Calculated properties

According to HSE06, a Si atom (bonded to 1 F at 1.61 Å and 3 Si at 2.36 to 2.42 Å; bonded to the added F; 0.8 Å into the Si from the interface) at a Si dangling bond (backed by three Si) with added F (charge 0; 0.1 Å into the Si from the interface) in a stack of SiO₂-covered Si(001) (model #3) (remark: one small model of the interface) has an IAO atomic charge of silicon in the electronic ground state of 0.62 e.